DFT results

r²SCAN+D3(BJ) run on TiSeS4 (P2/m), -3.6% biaxial strain in the (100) plane finished: absorption edge at α = 10 μm⁻¹ = 1.130 eV, spectral reflectance at 589 nm = 35.87 %, index of refraction at 589 nm = 2.993, extinction coefficient k at 589 nm = 1.650, index of refraction at 193 nm = 0.961, extinction coefficient k at 193 nm = 2.190